PBEsol run on hexagonal MoVN2 (P6_3/mmc), on the lattice of CrMoN2 finished: D(E) averaged from about 0.2 eV below to about 0.2 eV above EF = 0.302 states/eV per atom
LDA run on TaW2CN2 (Amm2) finished: D(E) averaged from about 0.2 eV below to about 0.2 eV above EF = 0.321 states/eV per atom
PBE run on hexagonal ordered W0.5Mo0.5Ru3 (P-6m2), -3% biaxial strain in the (11-20) plane finished: D(E) averaged from about 0.2 eV below to about 0.2 eV above EF = 0.997 states/eV per atom, elastic strain energy = 49.25 meV atom⁻¹, average of the two in-plane principal stresses (tension taken as positive) = -18.47 GPa
PBE run on VWN2 (P63/mmc) finished: D(E) averaged from about 0.2 eV below to about 0.2 eV above EF = 0.276 states/eV per atom
PBEsol run on LiPbAlBi2 (Pmmm) (remark: doubtful: the k-mesh, or the interpolation on it, may be too coarse) finished: D(E) averaged from about 0.2 eV below to about 0.2 eV above EF = 0.517 states/eV per atom
rVV10 run on orthorhombic ordered Ga0.25In0.75N (Pmm2) (remark: doubtful) finished: D(E) averaged from about 0.2 eV below to about 0.2 eV above EF = 0.015 states/eV per atom
PBE run on rhombohedral Cu2AgCo (R-3m) finished: D(E) averaged from about 0.2 eV below to about 0.2 eV above EF = 0.668 states/eV per atom, avg. Fermi velocity vF = 4.300 10⁵ m/s, spin polarization near the Fermi level = -53.14 %, max. atomic spin moment ms = 1.661 Bohr magnetons
optB88-vdW run on tetragonal CuSn2CdO4 (P4mm), at 1 GPa (remark: doubtful) finished: D(E) averaged from about 0.2 eV below to about 0.2 eV above EF = 0.192 states/eV per atom
PBE run on Sc2V2GeSi (P4mm), +2% uniaxial strain along [100] finished: D(E) averaged from about 0.2 eV below to about 0.2 eV above EF = 0.899 states/eV per atom, spin polarization near the Fermi level = 3.07 %, max. atomic spin moment ms = 0.155 Bohr magnetons, elastic strain energy = -0.291 meV atom⁻¹, stress along the uniaxial loading direction (positive for tension) = -0.459 GPa
TPSS run on rhombohedral ordered NiGe0.25Si0.75 (R3), -2.4% biaxial strain in the (0001) plane finished: D(E) averaged from about 0.2 eV below to about 0.2 eV above EF = 0.372 states/eV per atom
PBEsol run on tetragonal PbBi2Ca (P4/mmm), -0.5% uniaxial strain along [100] finished: D(E) averaged from about 0.2 eV below to about 0.2 eV above EF = 0.599 states/eV per atom, avg. Fermi velocity vF = 6.806 10⁵ m/s, elastic strain energy = 0.033 meV atom⁻¹, stress along the uniaxial loading direction (positive for tension) = -0.062 GPa
rSCAN run on hexagonal CuSi3 (P-6m2) (remark: doubtful) finished: D(E) averaged from about 0.2 eV below to about 0.2 eV above EF = 0.343 states/eV per atom, avg. Fermi velocity vF = 10.42 10⁵ m/s